Calculated properties

* H absorbed interstitially just under the Al-terminated Al3Ti(110) surface, the most weakly bound atom of an adsorbed layer of 10.0 H atoms/nm² (7 per cell), with the others left on the surface, most stable site up to 2.15 Å deep: BEEF-vdW on rescaled rev-vdW-DF2 geometries (remark: the same calculation in rev-vdW-DF2 missed its lab check on pure metals) relative energy vs. surface H 0.37 eV
* baddeleyite-type hafnium dioxide, Ti-S pair (TiHf–SO), charge 0, on the O site with 4 Hf at 2.14 to 2.25 Å: r²SCAN mean Bader charge on 2 O atoms at 3.7 Å from the defect centre -1.33 e, Q_O (Bader, single atom at r = 3.9 Å from the defect centre) -1.35 e
* InAlP2 (P-4m2) with Be on 6.25% of the Al sites (6.8×10²⁰ cm⁻³), ordered alloy, periodic array of neutral dopants, at the undoped r2SCAN lattice, no spin-orbit coupling: TASK on r2SCAN geometries (remark: the same calculation in HSE06 missed its lab check) conductivity effective mass of the undoped host with the same number of holes in the rigid-band model 0.646 m₀, unscreened free-carrier plasma energy from rigid emptying of the undoped host's valence bands to the same hole concentration 1.21 eV
* ordered Ga0.75Al0.25P (space group P-43m, No. 215), Cr dopant on a Ga site (CrGa), an ordered alloy: r2SCAN with HSE06 band edges (remark: this method missed its lab check on levels) ZPL position for hole capture by a center of charge -1 1.21 eV, lattice relaxation energy for hole capture by the -1 charge state 0.18 eV, ⟨ħω⟩ (h⁺ capture, initial q = -1) 31 meV, S (Huang–Rhys, lower bound) for h⁺ capture at q = -1 5.9, classical barrier for nonradiative hole capture in charge state -1 1.47 eV, photoluminescence linewidth at 300 K for recombination of a valence-band hole with the defect in charge state -1 0.24 eV
* ordered Hf0.5Zr0.5O2 (space group Pc, No. 7), H-Mg pair (H(i)–Mg(Hf)), net spin 1 μB at charge 0 and 0 μB at charge -1, in a metastable form at charge -1: HISS (remark: one charge is never the lowest (negative U); such values missed their lab check) emission FWHM at 0 K for electron capture in charge state 0 0.61 eV
* cubic boron nitride, vacancy-Mg pair (VB–MgB), charge -1, spin 1/2, about C1 symmetry, nucleus: B with 4 N at 1.51 to 1.58 Å, 1.51 Å from the atom with the most spin: PBEsol on HSE06 geometries (remark: the ground state is unsure) isotropic component of the boron-11 hyperfine interaction -11.2 MHz, b(¹¹B) (A∥ = a + 2b) 1.90 MHz, boron-11 quadrupole coupling constant (QCC) -0.62 MHz, spin density integrated over the atom's Voronoi cell -0.001 electrons
* reaction IrCp(CO)2* → IrCp(CO)* + CO* on Ir(111) precovered with 7.4 O per nm², 1.61 nm² cell: RPBE//rev-vdW-DF2 activation barrier relative to the adsorbed reactant 0.03 eV, ETS − E(gas-phase reactant) -0.23 eV
* 4H-carborundum, Si-Ge pair (SiC–GeSi), on the hexagonal site of Si and the quasi-cubic site of C, net spin 1 μB at charge +1 and 0 μB at charge 0: HSE06 (remark: the same atoms are lower as another defect; such values missed their lab check) E(q = +1, Req of q = 0) − E(q = +1, Req of q = +1) 0.30 eV, HR factor, q = +1, starting at the q = 0 geometry 4.5, energy of the effective phonon mode at charge +1, 1D configuration coordinate for the +1/0 transition 56 meV, E(q = 0, Req of q = +1) − E(q = 0, Req of q = 0) 0.36 eV, HR factor, q = 0, starting at the q = +1 geometry 5.0, energy of the effective phonon mode at charge 0, 1D configuration coordinate for the +1/0 transition 64 meV
* clean Cu(111), surface Cu atom (bonded to 9 Cu, and to Al of the adsorbate; level with the adsorbate-free surface's top heavy atom; one of 3 alike) beside the adsorbed product of the step AlMe2* → AlMe* + Me* (earlier: AlMe3 monomer dissociates at its bond to Me), coverage 1.14 per nm²: r2SCAN+rVV10 (remark: the product may have lower forms) smallest bonded Cu–Cu distance 2.48 Å, maximum Cu–Cu bond length 2.57 Å, Cu(surface)-Al(adsorbate) bond distance 2.40 Å
* (OH + H)/Si(100)-(2×1) (one pair per dimer, all OH on one side of the row, then OH → F at 0.8 nm⁻²), recoil ejection of SiF from the surface, kick along the outward normal to the group SiF as a whole, which has 3 Si-Si bonds to the surface and whose Si lies 2.11 Å below the highest atom, 1.18 nm² cell at 0 K: RPBE on r2SCAN geometries (remark: the same calculation in r2SCAN missed its lab check on differences between elements' cohesive energies) energy cost of removing a neutral SiF group with both fragment and surface held rigid 5.67 eV
* amorphous In2O3, O atom (bonded to 4 In; 3.45 Å from the defect) at interstitial H (charge -1; as a hydroxyl; nearest metals In at 2.6 Å, In at 2.7 Å, In at 2.7 Å, In at 2.7 Å and In at 2.9 Å): r²SCAN (remark: not checked against measurements; a learned potential made the glass; it may ionize in a larger cell; metals trap two of the electrons, and in HSE06 such forms are almost never as stable as charge +1; without the cell's charged background, about 0.2 eV higher per unit of positive charge; with the core hole its sign may differ) initial-state oxygen 1s core-electron binding energy minus its mean value in the film without defects 0.11 eV, change in the atom's initial-state O 1s binding energy on introducing the defect 0.02 eV
* bare amorphous InGaZnO4 substrate, C atom (bonded to H and 2 C; one of 3 alike) of adsorbed InCp (with a ligand detached from its metal), coverage 0.86 per nm²: r2SCAN+rVV10 (remark: one small patch, and a learned potential made the glass; partly dissociated, with a bond stretched by over 18%) carbon–hydrogen bond length 1.08 Å, smallest bonded C–C distance 1.38 Å, maximum C–C bond length 1.45 Å, vertical distance above the highest heavy atom of the adsorbate-free surface 0.7 Å
* reaction MoCp(CO)2(NO)* → MoCp(CO)2* + NO* on Mo(321) precovered with 10.8 NH per nm², 1.67 nm² cell: harmonic transition-state theory on rev-vdW-DF2 (remark: this method missed its lab check on clean surfaces' barriers; the barrier may be far too high, as the path may not begin at the reactant's lowest pose; only an estimate, as no saddle converged; may be too fast, as any rise to the separated fragments isn't counted) log10 of the probability of reaction per impinging gas molecule at 300 °C, provided the layer does not block it -1.6
* Ta2N (tantalum heminitride) (space group P-3m1, No. 164), free-standing 0.47 nm diameter [2-1-10] nanowire, 4 atoms per repeat, as Ta2N2: r²SCAN (remark: this method missed its lab check on elements' work functions; magnetic here, unlike the bulk, perhaps spuriously; counted from a Fermi level inside its gap) workfunction ϕ 4.29 eV
* hydroxylated α-cristobalite SiO2(101) (single silanols, 4.9 OH/nm²), band of the Hf-O stretch of OH bonded to Hf (mixed with the bend of OH bonded to Hf; the 3rd highest in wavenumber of 3 such; 2 modes per cell) at the reacting site before the step Hf-O-H* + TiCl4 → Hf-O-TiCl3* + HCl (earlier: HfCl4 binds at O-H and loses Cl as HCl, then H2O replaces the grafted group's Cl with OH, releasing HCl (three times)), 1.6 nm² cell: GGA-PBEsol (remark: not checked against measurements) IR intensity per cell with the field normal to the surface 2.2 km/mol
* Rh(111) surface step (CH3)2NNH2(a) → CH3N(CH2)NH2(a) + H(a) (1.9 MeCp/nm² preadsorbed), 1.57 nm² cell: rev-vdW-DF2 (remark: this method missed its lab check on clean surfaces' barriers) activation barrier relative to the adsorbed reactant 0.69 eV